First-principles data

an N vacancy near the interface of Si2N2O on Si(001), 1.4 Å into the amorphous Si2N2O from interface 1, at a site bonded to 3 Si by HISS (remark: one site in one model; shallow levels aren't counted) -> thermodynamically stable charge state across the entire band gap of Si 1 e
an O vacancy near the interface of Hf0.5Zr0.5O2/SiO2 on Si(001), 0.6 Å into the amorphous SiO2 from interface 2, the first interface of SiO2 with Hf0.5Zr0.5O2, at a site bonded to 2 Si by HISS (remark: one site in one model; shallow levels aren't counted) -> thermodynamically stable charge state across the entire band gap of Si 0.00 e
Si dangling bond (backed by three Si) with added F near the interface of HfO2/SiO2 on Si(001), distance from interface 1 0.6 Å, within Si, upper (001) face adjoining SiO2 by HSE (remark: one site in one model; shallow levels aren't counted; a lower structure may be missing) -> thermodynamically stable charge state across the entire band gap of Si 0.00 e
interstitial Si near the interface of Si4O5N2 on Si(001), a-Si4O5N2, 0.3 Å from interface 1, bonding 1 N + 3 Si (charge +2) / 1 O + 2 Si (charge -2) by HSE (remark: one site in one model; shallow levels aren't counted) -> thermodynamically stable charge state across the entire band gap of Si 0.00 e
interstitial H near the Si(111)/Si3N4 interface, d = 2.4 Å into Si from interface 2, 1-fold Si coordination for q = +1, 1-fold for q = -1 by HSE (remark: one site in one model; shallow levels aren't counted) -> thermodynamically stable charge state across the entire band gap of Si 1 e
regular Si atom (as a self-trapping site) near the interface of SiO2 on Si(001) (model 3), a-SiO2 side, 4.1 Å from interface 2, site with 4 O nearest neighbors by TASK (remark: one site in one model; shallow levels aren't counted) -> thermodynamically stable charge state across the entire band gap of Si 0.00 e
V_O near the Al2O3/Si(001) interface, lower Si(001)/Al2O3 interface (no. 2), 0.5 Å into the amorphous Al2O3, site bonded to 1 Al + 1 Si by TASK (remark: one site in one model; shallow levels aren't counted) -> thermodynamically stable charge state across the entire band gap of Si 0.00 e
Si dangling bond with three Si back-bonds in the presence of added CH3, near the HfO2/Si(001) interface, distance from interface 1 0.6 Å, within Si, upper (001) face adjoining HfO2 by r²SCAN (remark: one site in one model; shallow levels aren't counted; a lower structure may be missing; its depth differs with its charge) -> thermodynamically stable charge state across the entire band gap of Si 0.00 e